Simulation summary

1. cubic Al2Pt [Fm-3m], Pt lattice sites left vacant at random, c = 5.8/100 per lattice site, or 17% relative to Pt sites only: DFT (PBEsol) minimum interatomic distance r_min for Pt-Pt pairs 3.91 Å, d_min(Pt–Al) 2.48 Å, minimum interatomic distance r_min for Al-Al pairs 2.64 Å